Computed values

B5C2N3Na2 (space group C2221, no. 20); DFT (r2SCAN); mass density 2.11 g cm⁻³; energy above the convex hull of competing phases -3 meV/atom; cohesive energy E_c 6.02 eV atom⁻¹
Ti-Fe-Co-Al compound Ti2Fe2CoAl (space group P3m1, no. 156); DFT (r2SCAN); mass density 6.65 g cm⁻³; energy above the convex hull of competing phases 16 meV/atom; cohesive energy E_c 4.88 eV atom⁻¹
ordered CuIn0.5Al0.5Se0.5S1.5 (space group P1, no. 1); r2SCAN+rVV10; mass density 4.55 g cm⁻³; energy above the convex hull of competing phases 25 meV/atom; cohesive energy E_c 4.07 eV atom⁻¹
LaGe3 (lanthanum germanide) (space group Cmcm, no. 63); DFT (r2SCAN); mass density 6.37 g cm⁻³; energy above the convex hull of competing phases 79 meV/atom; cohesive energy E_c 4.39 eV atom⁻¹; density of states at the Fermi level 0.33 per eV per atom
CuSc15O24 (copper scandium oxide) (space group R-3, no. 148); DFT (r2SCAN); mass density 3.96 g cm⁻³; energy above the convex hull of competing phases 19 meV/atom; cohesive energy E_c 6.94 eV atom⁻¹
Y4Si9 (yttrium silicide) (space group P-6, no. 174); r2SCAN+rVV10; mass density 3.87 g cm⁻³; energy above the convex hull of competing phases 71 meV/atom; cohesive energy E_c 5.22 eV atom⁻¹; density of states at the Fermi level 0.26 per eV per atom
ScIn3S6 (scandium indium sulfide) (space group R3, no. 146); DFT (r2SCAN); mass density 4.38 g cm⁻³; energy above the convex hull of competing phases 38 meV/atom; cohesive energy E_c 3.98 eV atom⁻¹
CoNi3Ge4 (cobalt nickel germanide) (space group Pm, no. 6); DFT (r2SCAN); mass density 8.29 g cm⁻³; energy above the convex hull of competing phases 0 meV/atom; cohesive energy E_c 4.50 eV atom⁻¹; density of states at the Fermi level 0.30 per eV per atom